oxygen vacancy with 2 incorporated hydrogen atoms near the interface of amorphous HfO₂ on amorphous InGaZn₄O₇, 0.2 Å deep in a-HfO₂, measured from interface 1 | TASK (remark: one site in one model; one charge is only metastable; the passivant doesn't stay bonded at the defect; the defect moves or rebonds away from this site; a nearby site is lower; a lower state of another sort isn't counted; includes a wider rearrangement of the stack; the same calculation in HSE06 missed its lab check) | transition level above valence band of amorphous InGaZn4O7 (+4/+2): 2.69 eV
oxygen vacancy with incorporated nitrogen near the interface between amorphous Al₂O₃ and the amorphous InGaZn₄O₇ beneath it, 0.2 Å deep in a-InGaZn₄O₇, measured from interface 2 | TASK (remark: one site in one model; a metastable level in HSE06; the glass itself may hold the carrier; includes a wider rearrangement of the stack; the same calculation in HSE06 missed its lab check) | transition level above valence band of amorphous InGaZn4O7 (+3/+2): 1.82 eV